Simulation summary

- initially bare tetragonal SrTiO3(001), SrO-ended, after replacing 5.0 O per nm² by 2 Cl each, removal of one surface atom as TiCl4(g), 1.21 nm² cell: RPBE//r2SCAN+rVV10 (remark: not checked against measurements; a rebuilt layer, which a real surface needn't reach; an upper bound) E_rem, lowest value among the sites found, any ligands sourced from the surface 4.32 eV
- H-passivated Ge(111) slab, one H per top Ge atom, with 4.8 HCl per square nanometre adsorbed on it, removal of one surface atom as GeCl2(g), periodic surface cell, 1.25 nm² in area: RPBE//r2SCAN+rVV10 (remark: not checked against measurements; a rebuilt layer, which a real surface needn't reach; an upper bound) E_rem, lowest value among the sites found, any ligands sourced from the surface 1.40 eV
- reorganized amorphous Al2O3 surface with OH termination after HF adsorption to a coverage of 1.8 nm⁻², removal of one surface atom as H2O(g), periodic surface cell, 1.11 nm² in area: HSE06//r2SCAN+rVV10 (remark: not checked against measurements; a rebuilt layer, which a real surface needn't reach; an upper bound; one patch of a glass that a learned potential made) E_rem, lowest value among the sites found, any ligands sourced from the surface 0.84 eV
- initially unpassivated cubic TaN(100) with hydrogen adsorbed to an areal density of 10.4 atoms/nm², removal of one surface atom as NH3(g), periodic surface cell, 0.77 nm² in area: r2SCAN+rVV10 (remark: not checked against measurements; a rebuilt layer, which a real surface needn't reach; an upper bound; r2SCAN+rVV10's magnetism here may be an artefact; the slab may be too thin; the starting surface has a lower form) E_rem, lowest value among the sites found, any ligands sourced from the surface 3.08 eV
- initially bare a-InGaZnO4 with 3.4 HCl adsorbed per nm², removal of one surface atom as H2O(g), periodic surface cell, 1.16 nm² in area: HSE06//r2SCAN+rVV10 (remark: not checked against measurements; a rebuilt layer, which a real surface needn't reach; an upper bound; one patch of a glass that a learned potential made) E_rem, lowest value among the sites found, any ligands sourced from the surface 1.63 eV
- GaN (0001) face bearing NH3 on one in four first-layer Ga atoms and NH2 on all the others, once it has adsorbed 5.7 HCl/nm², removal of one surface atom as GaCl3(g), periodic surface cell, 1.05 nm² in area: HSE06//r2SCAN+rVV10 (remark: not checked against measurements; a rebuilt layer, which a real surface needn't reach; an upper bound; the polar slab has an unscreened field) E_rem, lowest value among the sites found, any ligands sourced from the surface 2.66 eV
- initially bare Ru(10-10), after adsorbing 17.4 S per nm², removal of one surface atom as Ru(g), 0.92 nm² cell: r2SCAN+rVV10 (remark: not checked against measurements; a rebuilt layer, which a real surface needn't reach; an upper bound; r2SCAN+rVV10's magnetism here may be an artefact) E_rem, lowest value among the sites found, any ligands sourced from the surface 6.93 eV
- α-quartz SiO2(10-10) with 7.6 vicinal silanols per nm², after replacing 7.6 OH per nm² by F, removal of one surface atom as SiF4(g), 1.31 nm² cell: rev-vdW-DF2//r2SCAN+rVV10 (remark: not checked against measurements; an upper bound) E_rem, lowest value among the sites found, any ligands sourced from the surface 8.20 eV